DFT results

Q: What does GW (G0W0 from r2SCAN) give for tetragonal SrCu2O2 in I41/amd, tetragonal?
A: The quasiparticle weight at valence top is 0.69 and the quasiparticle weight at conduction bottom is 0.79.

Task: estimate the GW (G0W0 from r2SCAN) result for stannite-type CuZn2InSe4.
Answer: quasiparticle weight at valence top 0.71 and quasiparticle weight at conduction bottom 0.79

Q: What does GW (G0W0 from r2SCAN) give for orthorhombic SrLa3MgAlO8 in Amm2, orthorhombic?
A: The quasiparticle weight at valence top is 0.78 and the quasiparticle weight at conduction bottom is 0.83.

Q: What does GW (G0W0 from r2SCAN) give for half-Heusler ScRhTe?
A: The quasiparticle weight at valence top is 0.75 and the quasiparticle weight at conduction bottom is 0.79.

Q: What does GW (G0W0 from r2SCAN) give for orthorhombic CaYCuSe2S in Cmcm, orthorhombic?
A: The quasiparticle weight at valence top is 0.73 and the quasiparticle weight at conduction bottom is 0.79.

Task: estimate the GW (G0W0 from HSE06) result for hexagonal SrCuAs in P63/mmc, hexagonal.
Answer: quasiparticle weight at valence top 0.77 and quasiparticle weight at conduction bottom 0.78

Task: estimate the GW (G0W0 from r2SCAN) result for orthorhombic SrYCuTe2Se in Cmcm, orthorhombic.
Answer: quasiparticle weight at valence top 0.75 and quasiparticle weight at conduction bottom 0.78

Task: estimate the GW (G0W0 from r2SCAN) result for monoclinic ordered Ga0.125Al0.875N in Cm, monoclinic.
Answer: quasiparticle weight at valence top 0.80, quasiparticle weight at conduction bottom 0.83 and calculated band gap with spin-orbit coupling 5.91 eV

Q: What does GW (G0W0 from r2SCAN) give for cubic ordered Mg0.25Cd0.75O in P-43m, cubic?
A: The quasiparticle weight at valence top is 0.71, the quasiparticle weight at conduction bottom is 0.80, the calculated band gap with spin-orbit coupling is 1.95 eV and the calculated least direct gap with spin-orbit coupling is 1.95 eV.

Q: What does GW (G0W0 from r2SCAN) give for orthorhombic Cu2SiO3 in Imm2, orthorhombic?
A: The quasiparticle weight at valence top is 0.67 and the quasiparticle weight at conduction bottom is 0.75.

Q: What does GW (G0W0 from r2SCAN) give for tetragonal Hf3Pd4Sb4 in I-42m, tetragonal?
A: The quasiparticle weight at valence top is 0.77 and the quasiparticle weight at conduction bottom is 0.77.

Q: What does GW (G0W0 from r2SCAN) give for AgCuGa2O4 in P-6m2?
A: The quasiparticle weight at valence top is 0.69 and the quasiparticle weight at conduction bottom is 0.78.